Calculated properties

We ran DFT-r2SCAN on Hf3Sn [Pm-3m] and found that its cell volume per atom is 21.5 Å^3/atom.